Computed values

LaCaSe₂ in P4/mmm (start: r²SCAN) was studied in G0W0 from r2SCAN, where its Fermi-level renormalisation factor Z from single-shot GW on r²SCAN equals 0.66, its band narrowing at EF from r2SCAN to G0W0 equals -55 % and its occupied quasiparticle bandwidth from one-shot GW on r2SCAN equals 1.72 eV.